- Zn₂SeS (P4̄m2, no. 115), (112) surface plane: DD-RSH-CAM, as a correction to r²SCAN ionisation energy by DD-RSH-CAM 6.84 eV, electron affinity by DD-RSH-CAM 3.46 eV